With PBE, we obtain for ScInAl2O6 (P-3m1) a min. optical phonon freq. at Γ (imag. as negative) of 107.9 cm^-1, an ε∞ (isotropic average) of 4.018, an isotropically averaged refractive index n(λ → ∞) of 2.004 and a birefringence Δn (ne − no) of -0.067.
Calculations on Cu1 Ga1 S2 (P3m1, #156) with PBEsol yield a min. optical phonon freq. at Γ (imag. as negative) of 67.10 cm^-1.
With Tersoff (force field), we obtain for Ge1 Si2 (P3m1, #156) (-2.4% (112̄0) biaxial strain) a min. optical phonon freq. at Γ (imag. as negative) of 101.8 cm^-1.
Calculations on Ir2N (Fm-3m) with MACE-MPA-0 (machine-learned potential) yield a min. optical phonon freq. at Γ (imag. as negative) of -431.3 cm^-1.
Calculations on Se2 Sn1 (Fd3̄m, #227) (lattice fixed to that of SnS₂) with PET-OMat-S (machine-learned potential) yield a min. optical phonon freq. at Γ (imag. as negative) of 39.44 cm^-1.
Calculations on Al1 Ga1 In1 Sb3 (Imm2, #44) (+2% (100) biaxial strain, out-of-plane dimension fixed) with PBEsol yield a min. optical phonon freq. at Γ (imag. as negative) of 43.52 cm^-1.
With PET-MAD-S 1.6 (machine-learned potential), we obtain for Al1 Na1 Zn3 (P6/mmm, #191) a min. optical phonon freq. at Γ (imag. as negative) of 69.35 cm^-1.
With SevenNet-l3i5 (machine-learned potential), we obtain for ordered Mg₀.₅Hg₀.₅Se (P3m1, #156) (uniaxial ε_[11̄00] = -2.25%, ε⊥ = 0) a min. optical phonon freq. at Γ (imag. as negative) of 36.70 cm^-1.